Calculated properties

crystal  space group  system  functional  remark  computed E_g [eV]  measured
Ta2Mo  Cmcm  -  HSEsol+SOC  -  0.00  -
KNaSbH  P3m1  -  DSH  -  2.01  -
tetragonal CaPb2SnTe4  P4/mmm  +2.4% biaxial strain parallel to (001)  LDA  -  0.64  -
monoclinic Na2YBiO4  P2/m  under 5 GPa  WC  -  2.22  -
monoclinic BiGaO3  Cm  -  revPBE0  -  4.28  -
rhombohedral Co2NiCu3Sn6  R-3  -  r²SCAN+SOC  -  0.00  -
CuAl2-type Ta2Ni  I4/mcm  -1% biaxial strain in the (100) plane  HSE06  -  0.00  unstrained Ta2Ni (C16, I4/mcm): band gap = 0 eV (a metal, no gap)
monoclinic RbNa2Sc3S6  Cm  cell parameters taken from RbNa2Sc3Se6  HSE12  doubtful: a control may not isolate what it is meant to, or may not be quite as described  3.55  -